Simulation summary

crystal & case & functional & remark & result \\
\hline
low-density a-InGaZnO4 model with ρ = 4.75 g·cm⁻³ & hydroxyl's O at interstitial H (charge -1; with two electrons trapped on metals) & LAK ΔSCF on r2SCAN geometries & a learned potential made the glass; without the cell's charged background, about 0.2 eV higher per unit of positive charge; some sites may ionize in a larger cell; some sites include a lasting rearrangement of the glass; most sites are probably less stable than at charge +1 & core-level O 1s binding-energy shift (relative to its element's mean in the defect-free film, mean over 32 sites) 1.20 eV; core-level O 1s binding-energy shift (relative to its element's mean in the defect-free film, lowest of 32 sites) 0.03 eV; core-level O 1s binding-energy shift (relative to its element's mean in the defect-free film, highest of 32 sites) 2.19 eV; core-level O 1s binding-energy shift (relative to its element's mean in the defect-free film, mean over the 4 sites where it's bonded to 2 In and 1 Zn) 1.40 eV; core-level O 1s binding-energy shift (relative to its element's mean in the defect-free film, mean over the 6 sites where it's bonded to 1 In and 1 Ga) 0.94 eV; core-level O 1s binding-energy shift (relative to its element's mean in the defect-free film, mean over the 5 sites where it's bonded to 1 In, 1 Ga and 1 Zn) 1.57 eV \\
α-cristobalite SiO2(101) surface with 2.4 OSi(CH3)3 and 2.4 OH groups per nm² & O atom (bonded to O and Si of the surface; accepting an H bond from O) of adsorbed atomic O, coverage = 0.61/nm2 & PBEsol ΔSCF on r2SCAN+rVV10 geometries & not checked against measurements; one of several forms of this termination; at best metastable, as a reacted form is lower; a bond of the surface opens; less sure, as electrons probably drifted into a level that the hole pulls down & core-level O 1s binding-energy shift (relative to O bonded to 2 H in gaseous H2O) -1.60 eV \\